Calculated properties

compound  symmetry  method  result
Ni2ZrSi  P63/mmc  DFT-r2SCAN  mean spins with what they induce (Ni) 0.12 μB
ordered SnSe0.25S0.75  Pmn2_1  r2SCAN+rVV10  electron mass within layers 0.77 m_e; electron density of states mass 0.50 m_e; effective density of conduction states at 300 K 8.8e+18 per cm³; distance to the next conduction band 0.38 eV; hole mass 0.91 m_e; hole mass within layers 1.1 m_e